[DFT (LDA)] ordered PbTe0.5Se0.5 in P4/mmm, tetragonal (remark: doubtful: it includes the strain energy of another functional's geometry): E_mix (ref. PbSe and PbTe, both Fm-3m) = 34.25 meV/atom
[MACE-MPA-0 (machine-learned potential)] Pb4Te3Se in Pm-3m (remark: doubtful: the cell and its end members may not have kept one structure): E_mix (ref. PbSe and PbTe, both Fm-3m) = 24.25 meV/atom
[DFT-PBE] ordered PbTe0.25Se0.75 in Pm-3m, cubic: E_mix (ref. PbSe and PbTe, both Fm-3m) = 26.19 meV/atom